Calculated properties

We ran r²SCAN+rVV10 on tetragonal CuFe2GaTe4 (I-42m) and found that its mh* along the heaviest direction is 3.12 m0, its energy separation to the next band at the valence band maximum is 0.61 eV, its smallest splitting between the lowest and next conduction bands near the conduction band minimum is 0.75 eV and its smallest separation ΔE_min to the next band for near-edge hole states is 0.57 eV.
We ran r²SCAN+rVV10 on orthorhombic Ba2Ge (Pnma) and found that its mh* along the heaviest direction is 1.198 m0, its energy separation to the next band at the valence band maximum is 0.31 eV, its mean effective mass m* of the heavier charge carrier is 0.46 m0 and its contrast between electron and hole directions is 4.0.
We ran r²SCAN+rVV10 on monoclinic Be2P2S6 (C2/m) and found that its mh* along the heaviest direction is 7.54 m0, its energy separation to the next band at the valence band maximum is 0.78 eV, its smallest splitting between the lowest and next conduction bands near the conduction band minimum is 0.39 eV, its smallest separation ΔE_min to the next band for near-edge hole states is 0.46 eV and its hole effective mass averaged in the layer plane is 0.42 m0.
When monoclinic BaGa2Ge2O8 (C2/c) is calculated with r²SCAN (remark: or more), the mh* along the heaviest direction is 50 m0.
When β-TeI is calculated with r²SCAN+rVV10, the mh* along the heaviest direction is 1.54 m0, the density of states effective mass of holes mdh is 1.44 m0, the energy separation to the next band at the valence band maximum is 0.12 eV, the smallest separation ΔE_min to the next band for near-edge hole states is 0.01 eV and the mean effective mass m* of the heavier charge carrier is 1.23 m0.
When tetragonal BaMn2As2 (I4/mmm) is calculated with r²SCAN, the mh* along the heaviest direction is 1.90 m0, the energy separation to the next band at the valence band maximum is 0.25 eV, the smallest splitting between the lowest and next conduction bands near the conduction band minimum is 0.05 eV and the smallest separation ΔE_min to the next band for near-edge hole states is 0.09 eV.
We ran r²SCAN on PbCN2 (C2/m) and found that its mh* along the heaviest direction is 12.01 m0, its density of states effective mass of holes mdh is 2.18 m0, its energy separation to the next band at the valence band maximum is 0.26 eV, its smallest separation ΔE_min to the next band for near-edge hole states is 0.05 eV, its valence-band effective mass ratio of the heaviest to the lightest in-plane direction is 6.2 and its in-plane m*h,min is 0.35 m0.
We ran r²SCAN on trigonal TlLaTeO6 (P312) and found that its mh* along the heaviest direction is 7.30 m0, its energy separation to the next band at the valence band maximum is 0.31 eV, its smallest splitting between the lowest and next conduction bands near the conduction band minimum is 2.05 eV and its smallest separation ΔE_min to the next band for near-edge hole states is 0.00 eV.